Computed values

clean β-Ga2O3(010) surface, Ga atom (in C2H6Ga; bonded to 2 C, and to 2 O of the surface) of reacted GaMe3 (split into C2H6Ga (on O) and CH3 (on Ga)), surface coverage 0.73 nm⁻² by HSE06 ΔSCF on r2SCAN+rVV10 geometries (remark: its lab check passed, but had no case like this; the surface is metastable, as it has a lower form; its calibration, in a metal, may not carry over; other products may be lower) => EB(Ga 2p3/2) (adsorbate-free surface E_vac = 0, calibrated to one experimental line) 1122.94 eV
bare GaAs(110), surface Ga atom (bonded to H and 3 As; 0.1 Å below the adsorbate-free surface's top heavy atom) beside the adsorbed product of the step H2 → H* + H* (H2 dissociates at a bond to H), coverage 0.74 per nm² by r2SCAN ΔSCF on r2SCAN+rVV10 geometries (remark: its lab check passed, but had no case like this; its calibration, in a metal, may not carry over; the product may have lower forms) => EB(Ga 2p3/2) (adsorbate-free surface E_vac = 0, calibrated to one experimental line) 1121.60 eV